First-principles data

[PET-OMat-S (machine-learned potential)] (100) VCoSi surface in Pnma, 5.9 Å film: specific surface energy = 3.03 J m⁻²
[PBEsol] (001) orthorhombic perovskite MgGeO3 surface, 9.9 Å film: specific surface energy = 1.39 J m⁻²
[PBE] AgCuNiSn in F-43m, (110) surface, 8.9 Å film: specific surface energy = 0.72 J m⁻²
[rev-vdW-DF2] (100) ScTaB2 surface in Pmn21, 9.4 Å film (remark: doubtful: it includes the strain energy of another functional's geometry): specific surface energy = 2.91 J m⁻²
[LDA] (101) CoNiSi4 surface in P4/mmm, 9.3 Å film (remark: doubtful: it includes the strain energy of another functional's geometry): specific surface energy = 1.63 J m⁻²
[PBE] (100) tetragonal GeO2 surface, 11.2 Å film: specific surface energy = 0.79 J m⁻²
[PBEsol] (110) fcc Cs surface, 8.1 Å film: specific surface energy = 0.08 J m⁻²
[PET-MAD-S 1.6 (machine-learned potential)] (10-10) hexagonal CdSe surface, 7.5 Å film: specific surface energy = 0.32 J m⁻²
[PBEsol] wolframite-type ScTaO4 in P2/c, (001) surface, 10.2 Å film: specific surface energy = 1.44 J m⁻²
[WC] (0001) α-Ti2O3 surface, 4.6 Å film: specific surface energy = 1.40 J m⁻²
[PET-OMAD-S (machine-learned potential)] (010) SnGeS2 surface in Cm, 7.9 Å film: specific surface energy = 0.24 J m⁻²
[PBE] (001) rock salt LaSb surface, 9.8 Å film: specific surface energy = 0.49 J m⁻²
[r2SCAN+SOC] (11-20) CdHgS2 surface in R3m, 10.5 Å film (remark: doubtful: it includes the strain energy of another functional's geometry): specific surface energy = 0.35 J m⁻²
[PBE] (11-20) TiGeCSi surface in P3m1, 7.3 Å film (remark: doubtful: it includes the strain energy of another functional's geometry): specific surface energy = 0.84 J m⁻²
[revPBE] (100) KLaPdO3 surface in C2/m, 19.6 Å film (remark: doubtful: it includes the strain energy of another functional's geometry): specific surface energy = 0.40 J m⁻²
[MACE-MPA-0 (machine-learned potential)] (11-20) La2WO6 surface in R-3, 12.8 Å film: specific surface energy = 0.79 J m⁻²